Computed values

## unpassivated a-InGaZnO<sub>4</sub>, one impact of a neutral 15 eV Ar atom, incidence along the normal, b = 1.69 Å to O at the top and b = 0.10 Å to In at depth 1.2 Å below the top, aimed 0.1 Å from the highest In atom, slab at 0 K, when the force on the projectile is greatest
RPBE on r²SCAN geometries results
remark: not checked against measurements; one trajectory, not a mean; a learned potential made the glass
potential energy (relative to the slab at rest and the projectile far away): 11.46 eV

## bare (100) face of Si with tilted dimers in p(2×2) periodicity, one impact of a neutral 25 eV Ne atom, 0 K slab, normal-incidence trajectory whose line lies 1.79 Å from one Si at the top and 0.84 Å from another Si 1.4 Å under the top, taken at the projectile's force maximum
r²SCAN+rVV10 on r²SCAN geometries results
remark: not checked against measurements; one trajectory, not a mean
potential energy (relative to the slab at rest and the projectile far away): 8.39 eV